tetragonal In₂GeTe (I4̄2d), +0.8% biaxial strain parallel to (001) by PET-MAD-S 1.6 (machine-learned potential) -> energy relative to the unstrained structure 0.719 meV per atom, direction-averaged in-plane stress σip (positive for tension) 0.446 GPa
Pd3Au (I4/mmm), -0.75% biaxial strain in the (100) plane by GGA-PBEsol -> lowest optical-branch frequency at the BZ center (negative for an imaginary mode) 130.8 1/cm
monoclinic Cd₂Zn (C2/m) by r2SCAN meta-GGA -> lowest optical-branch frequency at the BZ center (negative for an imaginary mode) 35.49 1/cm
hexagonal NbIrIn (P6̄2m) by PET-OMat-S (machine-learned potential) (remark: without LO-TO splitting) -> highest optical phonon frequency at Γ 216 1/cm
NaYO2 (I41/amd) by r2SCAN meta-GGA -> lattice constant a 4.597 Å, length of lattice vector c 10.21 Å, mass density 4.428 g/cm3, average nearest-neighbor distance ⟨dNN⟩ 2.288 Å
Au2InCuSb2 (R3m) by r2SCAN meta-GGA -> average DOS within approximately ±0.2 eV of the Fermi level 0.431 states/eV per atom
orthorhombic GeSi₅C₂ (Amm2), at 3 GPa by GFN1-xTB (tight binding) -> computed band gap 0.00 eV
rhombohedral RbOsF₆ (R3̄) by r2SCAN meta-GGA -> mean atomic volume 15.9 A^3/atom
trigonal Sn₂GeSe₃ (P3m1), +1.6% biaxial strain parallel to (112̄0) by GGA-PBEsol (remark: without LO-TO splitting) -> highest optical phonon frequency at Γ 171 1/cm
tetragonal ZnPbP₂ (I4̄2d) by GGA-PBEsol -> formation energy per atom 0.02 eV atom⁻¹
tetragonal Ti₂Pt₃ (I4/mmm) by GGA-PBEsol -> elastic stiffness coefficient c33 372.7 GPa, elastic stiffness coefficient c44 107.5 GPa, Voigt-Reuss-Hill Poisson ratio ν_VRH 0.328, longitudinal wave speed cL in a polycrystal 4.781 km/s, transverse acoustic velocity vT in polycrystalline form 2.419 km/s, Debye temperature derived from elastic moduli 327.7 K
trigonal In₃NPSb (P3m1) by r2SCAN meta-GGA (remark: doubtful) -> Drude plasma energy ħω_p along the c axis 1.131 eV
Li3NbO4 (I-42m) by RPA@r2SCAN -> formation energy per atom -2.54 eV atom⁻¹
tetragonal CsKPdH₂ (I4mm) by PET-MAD-S 1.6 (machine-learned potential) -> bulk elastic modulus 16 GPa
tetragonal MnFeS₂ (P4̄m2) by DFT-LDA -> magnetic moment per atom 0.17 μ_B/atom
cubic ZnPdNiIn (F4̄3m) by HSE06 hybrid DFT -> mean atomic volume 14.8 A^3/atom